NaSrTeF in P4/nmm
functional: r2SCAN+rVV10
average volume per atom: 24.4 Å3/atom